Rb4KH5 (R-3m), neutral H vacancy (site 2 of 3), 40-atom cell | r²SCAN+D4 | cell spin magnetic moment 1 μ_B | maximum spin magnetic moment on a single atom 0.020 μ_B
TlAlI4 (P2_1/c), neutral copper interstitial (Cu_i), supercell size: 24 atoms | TASK | cell spin magnetic moment 0.979 μ_B | maximum spin magnetic moment on a single atom 0.138 μ_B
CeCu2In (Fm-3m), neutral Cu-on-Ce antisite, 32-atom cell | BEEF-vdW (remark: doubtful) | cell spin magnetic moment 4.853 μ_B
Sr4IrO6 (R-3c), As substituting for O, 1 in 24 | DFT (PBEsol) | cell spin magnetic moment 2.996 μ_B | maximum spin magnetic moment on a single atom 0.475 μ_B
K3AlO3 (C2/m), Pb substituting for Al, 1 in 4 | r2SCAN meta-GGA | cell spin magnetic moment 1 μ_B | maximum spin magnetic moment on a single atom 0.238 μ_B
WMo3SSe7 (P3m1), substitutional bismuth on the molybdenum site (Bi_Mo) (site 1 of 3), 1 out of 12 | rVV10 (remark: doubtful: the moment doesn't fit the electron count, so bands are partly filled on this k-mesh) | cell spin magnetic moment 1.141 μ_B | maximum spin magnetic moment on a single atom 0.113 μ_B
In2AlPAs2 (P3m1), neutral indium antisite on the arsenic site (In_As) (site 2 of 4), supercell size: 48 atoms | r²SCAN+D3(BJ)-ATM (remark: doubtful) | cell spin magnetic moment 0.211 μ_B | maximum spin magnetic moment on a single atom 0.029 μ_B
Ca2MnWO6 (P2_1/c), neutral oxygen vacancy defect (Vac_O) (next to 1 Ca, 1 Mn and 1 W), supercell size: 40 atoms | DFT (PBEsol) (remark: not the ground state) | cell spin magnetic moment 18 μ_B | maximum spin magnetic moment on a single atom 3.990 μ_B
InAl4P4Sb (R3m), neutral phosphorus vacancy defect (Vac_P) (site 1 of 4), supercell size: 40 atoms | r²SCAN+D3(BJ)-ATM (remark: doubtful) | cell spin magnetic moment 0.330 μ_B | maximum spin magnetic moment on a single atom 0.028 μ_B
CdHgSeTe (P3m1), neutral tellurium antisite on the cadmium site (Te_Cd) (next to 4 Se), supercell size: 32 atoms | DFT (PBEsol) (remark: doubtful) | cell spin magnetic moment 0.104 μ_B | maximum spin magnetic moment on a single atom 0.028 μ_B
Sr2Mn2OSe2F2 (I4/mmm), substitutional arsenic on the selenium site (As_Se), 1 out of 8 | r2SCAN meta-GGA (remark: doubtful) | cell spin magnetic moment 0.000 μ_B | maximum spin magnetic moment on a single atom 4.063 μ_B
ilmenite CdSnO3, neutral cadmium antisite on the tin site (Cd_Sn), supercell size: 40 atoms | Hartree-Fock | cell spin magnetic moment 2 μ_B | maximum spin magnetic moment on a single atom 0.688 μ_B
ScNi5 (P6/mmm), substitutional aluminum on the nickel site (Al_Ni) (6-fold site), x_Al = 10% | DFT-LDA (remark: doubtful) | cell spin magnetic moment 0.001 μ_B
RbIn5S8 (C2/m), substitutional arsenic on the sulfur site (As_S) (site 2 of 4), x_As = 12.5% | r²SCAN+rVV10 (remark: doubtful: the moment doesn't fit the electron count, so bands are partly filled on this k-mesh) | cell spin magnetic moment 0.714 μ_B | maximum spin magnetic moment on a single atom 0.301 μ_B
Cd8SeTe7 (P3m1), Cl substituting for Se, 1 in 4 | HSE06 hybrid DFT (remark: doubtful) | cell spin magnetic moment 0.000 μ_B | maximum spin magnetic moment on a single atom 0.000 μ_B
K4HClBr2 (P2/m), neutral Cu interstitial, 32-atom cell | MS0 | cell spin magnetic moment 1 μ_B | maximum spin magnetic moment on a single atom 0.257 μ_B